Calculated properties

## Al5 Co2 Rh1 Ru2 (P1, #1), Pt_Co (14-fold site), 1 out of 6
PBEsol results
substitution energy E_sub: -1.23 eV

## Ge1 Na1 Sb1 (P63mc, #186), Si_Sb, 1 out of 8
HSE06 results
remark: doubtful: it includes the strain energy of another functional's geometry
substitution energy E_sub: 0.94 eV

## Y3AlN (Pm-3m), Ge substituting for Al, 1 in 7
PBEsol results
substitution energy E_sub: -0.59 eV

## ZnO2 (Pa-3), substitutional boron on the zinc site, 1 in 8
HSE06 results
substitution energy E_sub: 0.62 eV

## Al4 In2 N3 P3 (P1, #1), Zn_In (site 1 of 2), 1 out of 4
r²SCAN results
substitution energy E_sub: -1.28 eV

## Ir3 Si5 Y2 (C2/c, #15), Zn_Si (site 3 of 3), 1 out of 20
r²SCAN results
substitution energy E_sub: 0.96 eV

## Ba2 Nb5 O9 (P4/mmm, #123), Ca_Ba, 1 out of 4
PET-OMat-S (machine-learned potential) results
substitution energy E_sub: 0.64 eV

## β-W, Mg_W (12-fold site), 1 out of 32
TPSS results
remark: doubtful: it includes the strain energy of another functional's geometry
substitution energy E_sub: 1.90 eV

## Pt3Al (P4/mbm), Lu substituting for Pt (site 2 of 3), 1 in 24
PBEsol results
substitution energy E_sub: -1.59 eV

## Cu3Au-type Ni3Sn, Zn_Sn, 1 out of 8
PBEsol results
substitution energy E_sub: 0.66 eV

## Ti2ZnN (P63/mmc), Bi substituting for Zn, 1 in 8
r²SCAN+SOC results
remark: doubtful: it includes the strain energy of another functional's geometry
substitution energy E_sub: -0.21 eV

## Ti2TaAlC2 (P-3m1), N substituting for C (next to 3 Ta and 3 Ti), 1 in 16
HSE06 results
remark: doubtful
substitution energy E_sub: -1.09 eV

## O4 Rb2 Te1 (I4/mmm, #139), N_O (next to 2 Te), 1 out of 20
HSE06 results
substitution energy E_sub: 4.67 eV

## Li2CaHfF8 (I-4), Se substituting for F (next to 1 Hf and 1 Li), 1 in 32
r²SCAN+rVV10 results
remark: doubtful: it includes the strain energy of another functional's geometry
substitution energy E_sub: 7.12 eV

## Mg1 S1 Sc3 (Pm-3m, #221), Fe_Mg, 1 out of 8
PBEsol results
substitution energy E_sub: 1.64 eV

## Cu1 Ta3 (Pm-3n, #223), Nb_Ta, 1 out of 24
SevenNet-l3i5 (machine-learned potential) results
substitution energy E_sub: -0.08 eV

## Cu2 K1 Na1 Te2 (P-3m1, #164), Bi_Te, 1 out of 8
MACE-MPA-0 (machine-learned potential) results
substitution energy E_sub: 1.50 eV

## Cd1 Se2 Te2 Zn3 (Amm2, #38), Bi_Te (next to 2 Cd and 2 Zn), 1 out of 8
r²SCAN results
substitution energy E_sub: 2.06 eV

## Al1 O4 W1 (C2/m, #12), Sc_W, 1 out of 6
optB88-vdW results
remark: doubtful: it includes the strain energy of another functional's geometry
substitution energy E_sub: -2.78 eV

## Hf2PSe2 (R-3m), Mo substituting for Hf, 1 in 14
optB88-vdW results
remark: doubtful: it includes the strain energy of another functional's geometry
substitution energy E_sub: 2.43 eV

## Ba3 La1 O9 Sn2 (P-3m1, #164), In_Sn, 1 out of 4
MACE-MPA-0 (machine-learned potential) results
substitution energy E_sub: 2.35 eV

## Br1 Cs2 Hf1 I5 (I4mm, #107), S_Br, 1 out of 4
PBEsol results
substitution energy E_sub: 2.20 eV

## 1T-VS2, Ta_V, 1 out of 9
MACE-MPA-0 (machine-learned potential) results
remark: doubtful: it includes the strain energy of another functional's geometry
substitution energy E_sub: -0.65 eV

## pyrite-type PbO2, In_Pb, 1 out of 8
N12 results
substitution energy E_sub: -0.23 eV

## stannite Cu2ZnGeSe4, Ti_Ge, 1 out of 4
r²SCAN+SOC results
substitution energy E_sub: -2.26 eV

## Cu1 Mg2 Ni1 (Fm-3m, #225), Ir_Cu, 1 out of 8
SCAN+rVV10 results
remark: doubtful: it includes the strain energy of another functional's geometry
substitution energy E_sub: -0.69 eV

## S5 Te1 Zn6 (R3, #146), Se_S (site 3 of 3), 1 out of 20
r²SCAN+D3(BJ)-ATM results
remark: doubtful: it includes the strain energy of another functional's geometry
substitution energy E_sub: 0.44 eV

## CdHg2Se2Te (Cm), Sb substituting for Te, 1 in 6
PBEsol results
remark: doubtful: it includes the strain energy of another functional's geometry
substitution energy E_sub: 1.24 eV

## Fe5Si3 (P63/mcm), In substituting for Fe (15-fold site), 1 in 20
SCAN+rVV10 results
remark: doubtful: it includes the strain energy of another functional's geometry
substitution energy E_sub: 1.81 eV

## TiMnCu4Ga2 (P4/mmm), W substituting for Ti, 1 in 4
LDA results
remark: doubtful: it includes the strain energy of another functional's geometry
substitution energy E_sub: 2.34 eV

## In11 Sr3 (C2/m, #12), Pb_In (10-fold site), 1 out of 22
PET-OMat-S (machine-learned potential) results
substitution energy E_sub: 0.15 eV

## Au1 I1 (Fddd, #70), Br_I, 1 out of 16
HSE06 results
remark: doubtful: it includes the strain energy of another functional's geometry
substitution energy E_sub: -0.06 eV